First-principles data

Within optB88-vdW//rev-vdW-DF2, the reaction CH3C* → CH2C* + H* on Si-terminated tetragonal MoSi2(112) (remark: the same calculation in rev-vdW-DF2 missed its lab check) is found to have an activation energy from the adsorbed reactant of 1.31 eV.

Within RPBE//rev-vdW-DF2, the reaction Hf(MeCp)(NH2)* → Hf(MeCp)(NH)* + H* on Hf/N-terminated HfN(100) (remark: the program warned about an electronic state; the barrier may be too low, as DFT didn't follow the whole path) is found to have an activation energy from the adsorbed reactant of 0.83 eV.

the reaction SiHCl* → SiCl* + H* on Si-terminated ZrSi2(021) (axes c < a < b) was studied in optB88-vdW//rev-vdW-DF2 (remark: the same calculation in rev-vdW-DF2 missed its lab check; the barrier may be too low, as DFT didn't follow the whole path), where its activation energy from the adsorbed reactant equals 0.25 eV.

the elementary step CH$_3$NH$_2$* + * → CH$_3$* + NH$_2$* on Si-terminated TiSi$_2$(111) in the C54 phase was studied in r2SCAN+rVV10//rev-vdW-DF2 (remark: the same calculation in rev-vdW-DF2 missed its lab check), where its activation energy from the adsorbed reactant equals 1.99 eV and its transition-state energy referenced to the vapor-phase reactant equals 1.06 eV.

Within rev-vdW-DF2, the reaction MoH(Cp)* → Mo(Cp)* + H* on Mo/N-terminated β-Mo2N(001) (remark: this method missed its lab check) is found to have an activation energy from the adsorbed reactant of 0.63 eV.

the reaction BC* → B* + C* on Al/Sc-terminated Al3Sc(111) was studied in RPBE//rev-vdW-DF2, where its activation energy from the adsorbed reactant equals 1.13 eV.

Within optB88-vdW//rev-vdW-DF2, the reaction Ru(PhEt)(chd)* → Ru(cyclo[CH2CHCHCHCHCH])(PhEt)* + H* on Ru(0001) precovered with 10.1 H per nm² (1.59 nm² cell, PhEt: ethylbenzene, chd: 1,3-cyclohexadiene) (remark: the same calculation in rev-vdW-DF2 missed its lab check on clean surfaces' barriers; the search may have missed a lower arrangement of the layer) is found to have an activation energy from the adsorbed reactant of 1.05 eV and a change in transition-state energy from the clean surface, with both energies relative to the gas of 0.34 eV.

Within rev-vdW-DF2, SiFI$_2$* dissociation to SiFI* + I* on Si-terminated PtSi(011) (cell axes ordered b < a < c) (remark: this method missed its lab check; the saddle has no imaginary mode on a rigid slab) is found to have an activation energy from the adsorbed reactant of 0.04 eV.

C$_2$H$_6$* dissociation to 2 CH$_3$* on the Al termination of Al$_3$Ti(110) was studied in rev-vdW-DF2 (remark: this method missed its lab check), where its activation energy from the adsorbed reactant equals 2.65 eV and its transition-state energy referenced to the vapor-phase reactant equals 2.45 eV.

the reaction Ir(EtCp)(CO)2* → Ir(CO)2* + (EtCp)* on Ir(111) was studied in RPBE//rev-vdW-DF2, where its activation energy from the adsorbed reactant equals 0.29 eV and its transition-state energy referenced to the vapor-phase reactant equals -0.79 eV.

Within optB88-vdW//rev-vdW-DF2, the reaction TiHI3* → TiI3* + H* on Al-terminated γ-TiAl(110) (remark: the same calculation in rev-vdW-DF2 missed its lab check) is found to have an activation energy from the adsorbed reactant of 0.32 eV.

Within rev-vdW-DF2, the reaction CH2* → CH* + H* on N/Ti-terminated TiN(100) (remark: this method missed its lab check) is found to have an activation energy from the adsorbed reactant of 1.05 eV.

Within RPBE//rev-vdW-DF2, the reaction CH3C(CH3)N* → CH3C(CH2)N* + H* on Mo(110) is found to have an activation energy from the adsorbed reactant of 0.67 eV.

Within optB88-vdW//rev-vdW-DF2, the formation of SiI* and dmap* from SiIOCH(CH$_2$N(CH$_3$)$_2$)(CH$_3$)* on the Si-terminated (111) facet of NiSi$_2$ (dmap: 1-dimethylamino-2-propoxide) (remark: the same calculation in rev-vdW-DF2 missed its lab check) is found to have an activation energy from the adsorbed reactant of 0.27 eV.

Within r2SCAN+rVV10//rev-vdW-DF2, the reaction Ru(acac)(CO)* → Ru(CO)* + acac* on Al-terminated RuAl(100) (acac: acetylacetonate) (remark: the same calculation in rev-vdW-DF2 missed its lab check; the top lies below the separated reactants or products) is found to have an activation energy from the adsorbed reactant of 0.52 eV.

CHCCHCHCHC* → CHCCH* + CHCHC* on Rh(211) was studied in RPBE//rev-vdW-DF2, where its activation energy from the adsorbed reactant equals 1.42 eV.

the reaction Al(N(CH3)2)2(Cp)* → Al(N(CH3)2)(Cp)* + N(CH3)2* on Al/Rh-terminated RhAl(110) was studied in rev-vdW-DF2 (remark: this method missed its lab check), where its activation energy from the adsorbed reactant equals 0.86 eV and its transition-state energy referenced to the vapor-phase reactant equals -2.05 eV.

the reaction Ta(NH)F3* → Ta(NH)F2* + F* on N-terminated ε-TaN(10-11) was studied in rev-vdW-DF2 (remark: this method missed its lab check; an earlier saddle may be higher), where its activation energy from the adsorbed reactant equals 0.38 eV.

Within RPBE//rev-vdW-DF2, CHCHC* → CHC* + CH* on Ni(111) is found to have an activation energy from the adsorbed reactant of 0.97 eV.

*COOH → *CO$_2$ + *H over Co(0001) was studied in optB88-vdW//rev-vdW-DF2 (remark: the same calculation in rev-vdW-DF2 missed its lab check), where its activation energy from the adsorbed reactant equals 1.02 eV.

Within optB88-vdW//rev-vdW-DF2, the reaction Al(CH3)3* → Al(CH3)2* + CH3* on Al/Ni-terminated NiAl(110) precovered with 1.8 (Cp) per nm² (supercell area of 1.64 nm²) (remark: the same calculation in rev-vdW-DF2 missed its lab check on clean surfaces' barriers) is found to have an activation energy from the adsorbed reactant of 0.47 eV and a transition-state energy referenced to the vapor-phase reactant of -0.66 eV.

dissociation of adsorbed CH$_3$C(CH$_2$)NCHC into adsorbed CH$_2$C(CH$_2$)NCHC and an adsorbed H atom on Ni-terminated δ-Ni$_2$Si(100) (axes b < a < c) was studied in r2SCAN+rVV10//rev-vdW-DF2 (remark: the same calculation in rev-vdW-DF2 missed its lab check; the surface itself rearranges), where its activation energy from the adsorbed reactant equals 0.87 eV.

*CH$_2$C(CH)O → *CH$_2$C(C)O + *H over Pt(111) was studied in RPBE//rev-vdW-DF2, where its activation energy from the adsorbed reactant equals 0.58 eV.

Within r2SCAN+rVV10//rev-vdW-DF2, the reaction Al(N(CH3)2)3F* → Al(N(CH3)2)3* + F* on Al/Ir-terminated IrAl(110) (remark: the same calculation in rev-vdW-DF2 missed its lab check) is found to have an activation energy from the adsorbed reactant of 0.97 eV.